| formula | symmetry | theory | volume [Å³ per atom] |
|---|---|---|---|
| CaMgCdS3 | #189 | PET-OMat-S (machine-learned potential) | 23.1 |
| LaY2NbO7 | #63 | GGA-PBE | 13.9 |